Simulation summary

Formula & Symmetry & System & Theory & Result \\
\hline
orthorhombic Cs$_{2}$CaSe$_{2}$ & Ibam & - & r²SCAN+SOC & computed minimum direct band gap 3.037 eV \\
Ca6SeTe5 & C2/m & - & r2SCAN & computed minimum direct band gap 2.644 eV \\
monoclinic WMoS$_{3}$Te & Pm & - & HSE06+D3 & computed minimum direct band gap 1.790 eV \\
rhombohedral In$_{3}$GaP$_{2}$Sb$_{2}$ (11-20) surface & R3m & film thickness 6.5 Å & HSE06 & computed minimum direct band gap 1.111 eV \\
ZnAl4As4Se & R3m & (11-20) surface, 4.0 Å film & sX-LDA & computed minimum direct band gap 2.382 eV \\
rhombohedral barium fluorotitanate (11-20) surface & R-3m & film thickness 14.8 Å & HSE06 & computed minimum direct band gap 6.816 eV \\
monoclinic tellurium(VI) oxide & C2/m & - & N12-SX & computed minimum direct band gap 4.524 eV; harmonic mean of the directional hole effective masses 2.831 mₑ \\
trigonal LiCaGaF$_{6}$ (11-20) surface & P312 & film thickness 10.2 Å & r2SCAN & computed minimum direct band gap 6.171 eV \\